First-principles data

- Al5 Rh6 Zr1 (Cmmm): r²SCAN electric field gradient Vzz at Zr 0.96 ×10²¹ V/m², ηQ(Zr) 0.20, magnitude of the Zr quadrupole coupling constant 4.07 MHz, max. NQR freq. (Zr) 1.21 MHz
- La2In3Al (Fmmm): r²SCAN second-order elastic constant C44 50.1 GPa, second-order elastic constant C55 49.5 GPa, second-order elastic constant C66 52.4 GPa